With HSE06, we obtain for an O vacancy with added 2 F near the interface of amorphous HfO2 on amorphous InGaZnO4 (5.7 Å into the amorphous HfO2 from interface 1) (remark: one site in one model; a lower structure may be missing; not checked against measurements) a binding energy (positive if bound) relative to 2 separate atoms of interstitial F 5.5 Å into the amorphous HfO2, Fermi level at mid-gap of amorphous InGaZnO4 of 1.45 eV and a dissociation energy into 2 separate interstitial F atoms 5.5 Å into amorphous HfO2 (positive if bound), Fermi level at the conduction band minimum of amorphous InGaZnO4 of 1.45 eV.